Calculated properties

LAK on r2SCAN geometries gives an In atom (bonded to 6 O; 3.74 Å from the defect) at an O vacancy with one H 4.1 Å away (charge -1; as H on metal; the missing O was bonded to 1 In and 3 Zn; the metals nearest to the vacant site are In at 1.4 Å, Zn at 1.8 Å, Zn at 2.1 Å, Zn at 2.7 Å and Zn at 3.3 Å) in a-In-Zn-O (cation ratio In:Zn = 1:3) (remark: such values missed their lab check, which had only other elements; a learned potential made the glass; it may ionize in a larger cell; metals trap two of the electrons, and in HSE06 such forms are almost never as stable as charge +1) a quadrupole coupling C_Q of ¹¹⁵In of 69 MHz. rev-vdW-DF2 gives the band of the N-H stretch of hydrogen-bonded NH bonded to C and Si (one mode per cell) at the reacting site before the step O-H* + O-SiH2(NHtBu)* → (O)2SiH2* + tBuNH2 (earlier: SiH2(NHtBu)2 binds at O-H and loses NHtBu as tBuNH2) on amorphous InGaZnO₄ surface model (OH coverage = 6.9 nm⁻²) (1.2 nm² cell) (remark: such values missed their lab check in r2SCAN+rVV10; one small patch, and a learned potential made the glass) a harmonic wavenumber of 3213 cm-1. PBEsol on HSE06 geometries predicts that a defect pair of arsenic substituting for silicon and titanium substituting for silicon in 4H-carborundum (4H polytype, charge 0, spin 1/2, on the hexagonal site of Si and the quasi-cubic site of Si, about Cs symmetry, nucleus: C with 2 Si at 1.86 Å, 1 As at 1.89 Å and 1 Ti at 2.13 Å, 2.13 Å from the atom with the most spin) has an isotropic ¹³C hyperfine coupling a of -6.72 MHz, an axial ¹³C hyperfine coupling b (A∥ = a + 2b) of 0.87 MHz and a net spin on the atom (in its Voronoi cell) of 0.025 electrons. r2SCAN+rVV10 predicts that the reaction Si2H6(g) + H* → Si2H5* + H2(g) (exchange with a surface group; the molecule's Si atom gives one of its own H atoms to the leaving group, and takes the surface's) at a surface Sn atom next to Ge on Ge(001)-(2×1)-H surface (2.56 nm² cell) has a zero-point correction to the activation barrier (from the adsorbed state) of -0.12 eV, a zero-point correction to the transition-state energy (relative to the separated reactants) of -0.08 eV, a zero-point correction to the adsorption energy before reaction of 0.04 eV and a zero-point correction to the reaction energy (from the separated reactants to the separated products) of -0.08 eV. r2SCAN+rVV10 gives polar o-ZrO₂ with 12.5% of the cations replaced by La and 3.12% of the O sites left vacant as compensation (clamped to the polar phase's (001) plane at +2% biaxial strain, in its own lowest orientation, one quasi-random Zr28La4O62 cell) (remark: not checked against measurements; the best-oriented polar phase is strongly distorted) a shortest edge of the pseudocubic cell of 5.091 Å, a middle edge of the pseudocubic cell of 5.243 Å and a longest edge of the pseudocubic cell of 5.380 Å. HISS predicts that a vacant Si site near the interface between a SiO₂ overlayer and Si₀.₇₅Ge₀.₂₅(110) constrained to the in-plane lattice of Si (4.7 Å into the Si0.75Ge0.25 from interface 1, at a site bonded to 1 Ge + 3 Si, Fermi level at the VBM of Si0.75Ge0.25, against Si) (remark: one site in one model; not checked against measurements) has a formation energy (charge 0) of 4.01 eV, a formation energy (charge -1) of 4.87 eV and a formation energy (charge -2) of 6.07 eV. HSE06 on r2SCAN geometries gives an O atom (bonded to 2 Ga and 1 Zn at 1.89 to 1.93 Å) in amorphous In-Ga-Zn oxide (In:Ga:Zn = 1:1:2) (defect-free, quenched sample 8) (remark: such values missed their lab check; a learned potential made the glass) a quadrupole coupling C_Q of ¹⁷O of 3.54 MHz. HSE06 ΔSCF on r2SCAN+rVV10 geometries predicts that a C atom (in C2H6In; bonded to 3 H and In; C-In 2.16 Å) of the adsorbed product of the step InMe3 → InMe2* + Me* on InP(110) (clean surface) (coverage 0.68 per nm²) (remark: its lab check passed, but had no case like this; the product may have lower forms) has a core-level C 1s binding energy (from the vacuum level of the adsorbate-free surface, calibrated to one measured line) of 288.68 eV. r2SCAN with a full core hole predicts that an O atom (neighbours Zn at 1.95 Å (which has 5 O), Zn at 2.04 Å (5 O), In at 2.18 Å (5 O), In at 2.24 Å (6 O)) in a-In-Zn-O (cation ratio In:Zn = 5:1) (defect-free, quenched sample 5, rearranged to a lower form, 1 eV broadening, energy scale calibrated to ZnO's measured peak) (remark: not checked against measurements; a learned potential made the glass) has a peak cross-section of the O K-edge absorption (1st of 3 peaks) of 1.29 Mb, a peak cross-section of the O K-edge absorption (2nd of 3 peaks) of 0.91 Mb and a peak cross-section of the O K-edge absorption (3rd of 3 peaks) of 0.35 Mb. PBEsol ΔSCF on r2SCAN+rVV10 geometries gives an N atom (bonded to 2 C and Si, and to Si of the surface) of intact adsorbed SiH2(NEt2)2 on dried non-crystalline SiO₂ with strained, surface-exposed Si and free OH at an areal density of 1.4 nm⁻² (coverage 0.69 per nm²) (remark: not checked against measurements; one small patch, and a learned potential made the glass; the surface is metastable, as it has a lower form; at best metastable, as a reacted form is lower) a core-level N 1s binding-energy shift (relative to N bonded to 2 C and Si in gaseous SiH2(NEt2)2) of 2.21 eV. PBEsol on r2SCAN geometries predicts that Y migration by the vacancy mechanism in Mo2C [Pbcn] (on Mo's site, paired with a vacancy of Mo, axes a < c < b) (remark: not checked against measurements; activation energies built on it missed their lab check) has a migration barrier (along [001]) of 3.62 eV, a upper bound on the migration barrier (in all three dimensions) of 3.74 eV and a top of the highest hop in which the guest moves (above the lowest guest-vacancy pair) of 3.01 eV. r²SCAN predicts that an O atom (bonded to 3 Ga at 1.85 to 1.93 Å) (the higher in coupling of 2 such) in a-Ga₂O₃ (defect-free, quenched sample 6) (remark: such values missed their lab check; a learned potential made the glass) has a quadrupole coupling C_Q of ¹⁷O of 5.14 MHz and a field-gradient asymmetry η of 0.58.